Simulation summary

Sb in place of one Ni atom 3.8 Å below the Ni-terminated δ-Ni2Si(100) surface, axes b < a < c | r²SCAN+rVV10 on rescaled rev-vdW-DF2 geometries (remark: the same calculation in rev-vdW-DF2 missed its lab check on pure metals; the clean slab may be magnetic; a host atom moved far off its site; metastable, as a structure with a displaced host atom lies lower) | substitution energy (Sb taken from gaseous SbH3 minus 3/2 H2, Ni returned to ferromagnetic solid Ni) 1.98 eV
Si, C-N pair (C_Si–N_Si), ground-state structure at each charge state q | r2SCAN meta-GGA | lowest principal value of the elastic dipole (positive if it expands the crystal) (charge 0) -30.3 eV | middle principal value of the elastic dipole (positive if it expands the crystal) (charge 0) -30.3 eV | highest principal value of the elastic dipole (positive if it expands the crystal) (charge 0) -3.9 eV
the aqueous conversion of [TiF(OH)(H2O)4]²⁺ (octahedral, singlet) to [TiF(OH)(H2O)5]²⁺ (pentagonal bipyramidal, singlet), balanced by liquid water | PBE0-D3(BJ)/SMD//B3LYP-D4 with no outer waters (remark: not checked against measurements) | standard Gibbs energy change at 25 °C 35.1 kJ/mol
surface decomposition of SiBr2CH3* to SiBrCH3* + Br* on the Si termination of tetragonal-phase WSi2(112) | harmonic transition-state theory on r²SCAN+rVV10//rev-vdW-DF2 (remark: the same calculation in rev-vdW-DF2 missed its lab check on barriers; no saddle, as the path falls straight to the products) | log10 of the forward rate constant in s⁻¹ (200 °C) 8.3 | log10 of the forward rate constant in s⁻¹ (300 °C) 9.0 | log10 of the forward rate constant in s⁻¹ (400 °C) 9.5 | log10 of the backward rate constant in s⁻¹ (300 °C, per site at unit coverages) 4.5
monoclinic ZrO2 in P21/c, As on O's site, charge -1, on the O site with 3 Zr at 2.05 to 2.16 Å, atom: As with 5 Zr at 2.46 to 3.08 Å and 8 O at 2.75 to 3.11 Å, part of the defect | r2SCAN meta-GGA | Bader charge of As (ground state) -1.19 e
Si4O5N2/Si(001) interface with a nearby oxygen vacancy, 4.7 Å into the amorphous Si4O5N2 from interface 1, site bonded to 2 Si, E_F at the VBM of Si, vs. O2 molecules | r2SCAN meta-GGA (remark: one site in one model; the defect moves or rebonds away from this site; probably a metastable form; not checked against measurements) | formation energy (charge +1) 6.80 eV
reaction TiCpCl3(g) + 7/4 Si2H6(g) → TiSi2(s) + 3/2 SiCl2(g) + 5/2 C2H4(g) + 11/4 H2(g) | CCSD(T) with measured sublimation enthalpies and rev-vdW-DF2's formation energy of the solid | reaction enthalpy at 298 K 1.94 eV
polar orthorhombic (Pca21) Hf0.25Zr0.75O2 with Sc on 6.25% of the cation sites and compensating vacancies on 1.56% of the O sites, stress-free, one quasi-random Zr23Hf7Sc2O63 cell, single domain, axis 1 the long one and 3 along the polarization as counted from fluorite | DFT-LDA (remark: not checked against measurements) | elastic constant C11 393 GPa | elastic constant C22 390 GPa | elastic constant C33 384 GPa | elastic constant C23 135 GPa | elastic constant C13 130 GPa | elastic constant C12 164 GPa
cubic MgIn3 in Pm-3m, (110) surface orientation, in-plane transport direction orthogonal to [001], no grain boundaries, purely diffuse surface scattering | r²SCAN + a Boltzmann size-effect model (remark: not checked against measurements; its bulk resistivity comes from a calculation that missed its lab check) | square-wire resistivity at 295 K (5 nm wide) 25.1 μΩ cm | square-wire resistivity at 295 K (10 nm wide) 16.8 μΩ cm | square-wire resistivity at 295 K (20 nm wide) 12.4 μΩ cm
gas-phase dissociative electron attachment e⁻ + BMe2I → BMe2 + I⁻ | CCSD(T)//ωB97X-D3(BJ) (remark: not checked against measurements) | thermochemical threshold energy at 0 K 0.72 eV
Cl on O's site in amorphous In-Ga-Zn oxide (In:Ga:Zn = 3:2:1), charge -1, as a chloride ion, with two electrons trapped near it, with Cl bonded to Zn at 2.34 Å, In at 2.59 Å, In at 2.91 Å | r2SCAN meta-GGA (remark: a learned potential made the glass; in a larger cell the conduction band may take its electrons) | highest harmonic wavenumber of the defect's atoms, with the host held 257 cm-1 | Bader charge of that Cl -0.66 e
amorphous WO3 with 4.1 × 10¹⁴ OH/cm² (model of W native oxide), reaction O-H* + Ru(EtCp)2 → O-Ru(EtCp)* + EtCpH (Ru(EtCp)2 = bis(ethylcyclopentadienyl)ruthenium), 1.46 nm² surface unit cell, gas-phase pressure of 10 Pa | transition-state theory on r²SCAN+rVV10 (remark: not checked against measurements; one patch of a glass that a learned potential made) | Arrhenius activation energy of desorption of the gaseous product (250 °C) 1.21 eV | log10 of the prefactor of desorption of the gaseous product in s⁻¹ (250 °C) 19.6 | log10 of the rate constant of desorption of the gaseous product in s⁻¹ (250 °C) 7.9
gas-phase dissociative ionization e⁻ + Si(NMe2)(OMe)3 → Si(NMe2)(OMe)2 + OCH3⁺ (rearranged) + 2 e⁻ | ωB97M-V//ωB97X-D3(BJ) (remark: not checked against measurements) | thermochemical threshold energy at 0 K 12.46 eV
amorphous Ga-Zn oxide (Ga:Zn = 2:1), O atom (neighbours Ga at 1.80 Å (which has 3 O), Ga at 1.87 Å (4 O), Ga at 2.05 Å (5 O); 5.49 Å from the defect) at an O vacancy holding one H (charge 0; as H on metal; the missing O was bonded to 2 Ga and 1 Zn; nearest metals Zn at 1.6 Å, Ga at 1.9 Å, Ga at 2.2 Å, Zn at 3.3 Å and Zn at 3.6 Å) | HSE06 on r²SCAN geometries (remark: a learned potential made the glass; this form is never the stable one in HSE06) | net s spin on the atom (in its PAW sphere) 0.005 electrons | net p spin on the atom (in its PAW sphere) 0.058 electrons
Ir(CH3C(O)CC(CH3)O)(CO)2 on Ir(211) | rev-vdW-DF2 (remark: this method missed its lab check; some starts fell apart, so it may be short-lived) | formation energy (against Ir(s), CH4(g), H2O(g) and H2(g)) 5.69 eV
the transition state of the gas-phase oxygen transfer MoO3 + CO → MoO2 + CO2, singlet path | ωB97X-D3(BJ) | Mo-O distance (breaking bond) 1.82 Å | Mo-O Mayer bond order (breaking bond) 1.18 | C-O distance (forming bond) 1.64 Å | C-O Mayer bond order (forming bond) 0.50
Cu2O(100) with 5.6 bridging OH per nm² (a model of copper's native oxide), reaction RuCpEt(CO)2 → Ru(C5H5)(CO)2* + Et* (RuCpEt(CO)2 = dicarbonyl(cyclopentadienyl)(ethyl)ruthenium), 1.43 nm² cell, gas at 10 Pa | transition-state theory on optB88-vdW//r²SCAN+rVV10 (remark: r2SCAN+rVV10 missed its lab check on sticking probabilities; the saddle covers only part of the step; with estimated vibrations) | log10 of the rate constant of the reaction from the adsorbed state in s⁻¹ (250 °C) 0.3
B2 ScIr in Pm-3m, r2SCAN-relaxed structure | HSE06 + Boltzmann transport with a constant mean free path (remark: not checked against measurements) | transverse orbital magnetoresistance Δρ/ρ (averaged over three axes, with field times mean free path at 100 T nm) 4.7 % | transverse orbital magnetoresistance Δρ/ρ (averaged over three axes, with field times mean free path at 1000 T nm) 120 % | longitudinal orbital magnetoresistance Δρ/ρ (averaged over three axes, with field times mean free path at 100 T nm) 0.39 % | longitudinal orbital magnetoresistance Δρ/ρ (averaged over three axes, with field times mean free path at 1000 T nm) 2.9 %
a-Si3N4 slab terminated by NH2 (4.3 nm⁻²) and NH (4.3 nm⁻²), reaction N-H* + Mo(NtBu)2(NMe2)2 → N-Mo(NtBu)2(NMe2)* + HNMe2 (Mo(NtBu)2(NMe2)2 = bis(tert-butylimido)bis(dimethylamido)molybdenum) at a full inhibitor layer of acetic acid (bound by AcOH + NH2* → C2H3O2* + NH3; 4.3 per nm²), slab cell with a surface area of 1.16 nm² | rev-vdW-DF2//r²SCAN+rVV10 (remark: not checked against measurements; its edge-sharing tetrahedra may be unusually reactive; one patch of a glass that a learned potential made; the slab has a lower form) | reaction energy (from the separated reactants to the adsorbed products) 1.35 eV | reaction energy (from the separated reactants to the separated products) 0.56 eV
H-transfer step from adsorbed CH4 to the Mo(110) surface, CH4* → CH3* + H* | RPBE//rev-vdW-DF2 (remark: not checked against measurements) | reaction energy (each species adsorbed separately) -0.33 eV
gaseous CuCp(CO), name: carbonyl(cyclopentadienyl)copper | PBE0-D3(BJ)//ωB97X-D3(BJ) (remark: not checked against measurements; the ion is at best metastable) | adiabatic electron affinity -0.05 eV | anion vertical detachment energy 0.90 eV
Cl-transfer step from adsorbed AlCl3 to the Cu(111) surface, AlCl3* → AlCl2* + Cl* | rev-vdW-DF2 (remark: this method puts whole depositions too far uphill) | reaction energy (each species adsorbed separately) 0.14 eV
perovskite modification of BaZrO3, pseudomorphic (111) layer, equibiaxial strain 0%, crystal symmetry C2/c, pseudocubic axis convention a ≤ b ≤ c | DFT-LDA (remark: the same calculation in r2SCAN+rVV10 missed its lab check; its symmetry isn't settled; r2SCAN+rVV10 missed a lab check of how strain shifts anatase's soft mode) | soft-mode frequency along a 111 cm-1 | soft-mode frequency along b 111 cm-1 | soft-mode frequency along c 123 cm-1 | soft-mode share of the ionic permittivity along a 0.50 | soft-mode share of the ionic permittivity along b 0.50 | soft-mode share of the ionic permittivity along c 0.44
amorphous In-Zn mixed oxide with a molar In-to-Zn ratio of 1:1, O atom (bonded to 3 In and 1 Zn; 2.46 Å from the defect) at an O vacancy holding two H (charge 0; as two H on metals; the missing O was bonded to 3 In and 1 Zn; nearest metals Zn at 1.9 Å, In at 2.1 Å, In at 2.2 Å, In at 2.7 Å and Zn at 3.2 Å) | r2SCAN meta-GGA (remark: not checked against measurements; a learned potential made the glass; with the core hole its sign may differ) | initial-state O 1s binding-energy shift (relative to its element's mean in the defect-free film) 0.41 eV | initial-state O 1s binding-energy shift (relative to the same atom without the defect) -0.08 eV